Calculated properties

Calculations on the (010) surface plane of Ba₂LaNbO₆ (space group C2/m, #12) (12.3 Å slab) with DFT-PBE yield a mean nearest-neighbour (NN) spacing of 2.175 Å, a vertical distance between the film's topmost and bottommost nuclei of 11.51 Å and a shortest interatomic distance d_min of 1.845 Å.
With DFT-PBE, we obtain for the (100) surface plane of Al₄CuRu (space group P4/nmm, #129) (4.1 Å slab) a mean nearest-neighbour (NN) spacing of 2.440 Å, a vertical distance between the film's topmost and bottommost nuclei of 2.183 Å and a shortest interatomic distance d_min of 2.393 Å.
With DFT-PBEsol, we obtain for the (110) surface plane of CoNiSi₂ (space group Pmm2, #25) (4.3 Å slab) a mean nearest-neighbour (NN) spacing of 2.287 Å, a vertical distance between the film's topmost and bottommost nuclei of 2.331 Å and a shortest interatomic distance d_min of 2.245 Å.
Calculations on the (100) surface plane of AsNb (space group I4₁md, #109) (5.2 Å slab) with DFT-PBE yield a mean nearest-neighbour (NN) spacing of 2.566 Å, a vertical distance between the film's topmost and bottommost nuclei of 3.686 Å and a shortest interatomic distance d_min of 2.478 Å.
Calculations on a two-dimensional structure of 3R-S₂Ta (layer count 2) with PBE+D3(BJ) yield a mean nearest-neighbour (NN) spacing of 2.470 Å, a vertical height h between the lowest and highest atoms of 9.122 Å and a mean interlayer spacing ⟨d⟩ of 5.979 Å.
With DFT-PBE, we obtain for the (100) surface plane of ε-Cu₃Sb (6.4 Å slab) a mean nearest-neighbour (NN) spacing of 2.583 Å, a vertical distance between the film's topmost and bottommost nuclei of 4.908 Å and a shortest interatomic distance d_min of 2.483 Å.
With PBE+D3(BJ), we obtain for a two-dimensional structure of tolbachite (Cl₂Cu) (layer count 2) a mean nearest-neighbour (NN) spacing of 2.284 Å, a vertical height h between the lowest and highest atoms of 8.524 Å and a mean interlayer spacing ⟨d⟩ of 5.767 Å.
Calculations on the (11-20) surface of ZrTiN2 (space group P-6m2) (7.6 Å film) with DFT-r2SCAN yield a mean nearest-neighbour (NN) spacing of 2.074 Å, a vertical distance between the film's topmost and bottommost nuclei of 6.234 Å and a shortest interatomic distance d_min of 1.970 Å.